Task: estimate the SevenNet-0 (machine-learned potential) result for a neutral Ca interstitial in hexagonal CaAgP (space group P-62m) (27-atom supercell, elemental reference states).
Answer: E_form 2.29 eV

Q: What does DFT-PBEsol give for a nanosheet of Hf3S3Te2Se?
A: The ionization potential is 5.04 eV.

Q: What does PBE+D3(BJ) give for monoclinic InAlSeTe (space group Pm)?
A: The Al–neighbour distance averaged over the 4 closest atoms is 2.575 Å.

Q: What does SevenNet-l3i5+D3(BJ) (machine-learned potential) give for a neutral Cl vacancy in rock-salt NaCl (space group Fm-3m) (32-atom cell, Cl-rich)?
A: The E_form is 2.87 eV.

Task: estimate the DFT-PBEsol result for a (11-20)-oriented rhombohedral NaCrSe2 surface (space group R-3m) (d_slab = 3.7 Å).
Answer: maximum site-projected spin moment 2.713 Bohr magnetons

Q: What does DFT-PBEsol give for a neutral Ni vacancy in L11 NiCu (space group R-3m) (32-atom cell, Cu-rich)?
A: The E_form is 1.68 eV.

Q: What does DFT-PBE give for As substituting for Te (site 3 of 3) in a sheet of Al2TeSe (16.7% As)?
A: The total spin magnetic moment of the cell is 1 Bohr magnetons and the maximum site-projected spin moment is 0.214 Bohr magnetons.

Task: estimate the DFT-PBEsol result for wurtzite cadmium monosulfide (space group P63mc).
Answer: calculated minimum direct band gap 1.093 eV
In experiments on it, the band gap is 2.5 eV (wurtzite, bulk).